Simulation summary

| compound | space group | case | theory | result | experiment |
|---|---|---|---|---|---|
| Ca3MgAsSe2Cl | Immm, No. 71 | - | WC | average electron effective mass 0.22 m_e | - |
| Pd4Au | Immm, No. 71 | under biaxial strain of +1% in the (010) plane | GGA-PBEsol | wavenumber of the lowest-lying optical phonon at the Brillouin zone centre (negative if imaginary) 69.73 cm^-1 | - |
| CsRbOsO2F4 | Cm | -3% biaxial strain in the (001) plane | HSE | calculated lowest direct bandgap 3.152 eV | - |
| ordered W0.5Mo2.5Nb | I4/mmm, No. 139 | - | PET-OMAD-S (machine-learned potential) | c44 68.84 GPa; Poisson's ratio (Hill) 0.340; v_L (polycrystal) 5.626 km s⁻¹; v_t (polycrystal) 2.773 km s⁻¹; θ_D from elastic constants 369.1 K | - |
| ordered Ca2AuAs0.5P0.5 | P2/m, No. 10 | - | PET-MAD-S 1.6+D3(BJ) (machine-learned potential) | Hill shear modulus 23.66 GPa; Young's modulus E in the Hill approximation 59.11 GPa; Poisson's ratio (Hill) 0.249; v_L (polycrystal) 3.704 km s⁻¹; v_t (polycrystal) 2.140 km s⁻¹; θ_D from elastic constants 237.2 K | - |
| MgSnSe2 | R-3m | at 2 GPa | HSE | V/N 23.2 Å3/atom | - |
| Na2CuAsS4 | I-42m, No. 121 | - | mBJ | average electron effective mass 0.72 m_e | - |
| rock-salt GeS | - | - | DFT-LDA | calculated energy band gap 0.00 eV | GeS (orthorhombic, Pnma): band gap 1.65 eV (direct) |
| Sn4Si3C | P3m1, No. 156 | - | r²SCAN | E_f 0.45 eV atom⁻¹ | - |
| SrPdAg4 | P-6m2, No. 187 | - | GGA-PBEsol | V/N 20.1 Å3/atom | - |
| K2CaCd2Te4 | C2/m, No. 12 | - | r²SCAN | V/N 35.2 Å3/atom | - |
| VCl2 | C2/m | +4.5% shear strain between [010] and [001] | LDA (VWN) | magnetic moment per atom 0.00 Bohr magnetons per atom | - |